Compound & Symmetry & experiment & Method & Remark & Bulk modulus B0 [GPa] \\
\hline
La2Pd2ZnSn & Pmc21 & - & r2SCAN meta-GGA & - & 73 \\
copper indium selenide CuInSe2 & I-42m & CuInSe2 (chalcopyrite, I-42d): bulk modulus = 48 GPa & LDA+U & - & 27 \\
Ag4Ga4S5Se3 & P1 & - & DFT (PBEsol) & - & 66 \\
intermetallic YPd3Ga4 & P4/mmm & - & HSE06 hybrid DFT & - & 108 \\
intermetallic Ba3Pd7In2 & C2/m & - & DFT (PBEsol) & doubtful: it relaxed to a cell whose proportions differ from the given one's by over 8% & 85 \\
sodium aluminum tin oxide NaAlSn2O6 & R3 & - & DFT (PBEsol) & - & 154 \\
ZnCd5Se3S3 & Pm & - & PET-MAD-S 1.6 (machine-learned potential) & - & 56 \\
intermetallic Sc4CoCu3 & P4/mmm & - & SevenNet-l3i5 (machine-learned potential) & - & 104 \\
BrCl3FrK2Rb & Pm & - & r2SCAN meta-GGA & - & 16 \\
Li2PbGeSe4 & I-42m & - & DFT (PBEsol) & - & 39 \\
intermetallic Nb2Ta3Al & R-3m & - & PET-MAD-S 1.6 (machine-learned potential) & - & 161 \\
Sc3Ag2RhGe3 & Amm2 & - & SevenNet-l3i5 (machine-learned potential) & - & 110 \\
strontium magnesium zinc fluoride SrMgZnF6 & P312 & - & SevenNet-0 (machine-learned potential) & - & 68 \\
intermetallic CuSn2 & Fm-3m & - & r2SCAN meta-GGA & - & 73 \\
intermetallic LaCe2Sn3Bi6 & C2/m & - & r2SCAN meta-GGA & - & 57 \\
MnP-type PdSi & - & - & MACE-MPA-0 (machine-learned potential) & - & 145 \\
rhodium copper sulfide Rh3Cu3S8 & R-3m & - & HSE06 hybrid DFT & - & 105 \\
hafnium titanium aluminum carbide Hf4Ti2Al3C3 & C2/c & - & PET-OMAD-S (machine-learned potential) & - & 127 \\
intermetallic Ta5Nb & R-3m & - & MACE-MPA-0 (machine-learned potential) & - & 220 \\
niobium chromium ruthenium nitride Nb2CrRuN2 & P4mm & - & MACE-MPA-0 (machine-learned potential) & - & 239 \\
barium silver arsenide BaAg4As2 & P4_2/mnm & - & DFT (PBEsol) & - & 79 \\
intermetallic Ti2WNi & P4/mmm & - & EAM (force field) & - & 163 \\
cobalt nickel indium antimonide CoNi2InSb & P-6m2 & - & SevenNet-0 (machine-learned potential) & - & 137 \\
lithium silver zirconium selenide LiAg3ZrSe4 & P-43m & - & SevenNet-0 (machine-learned potential) & - & 31 \\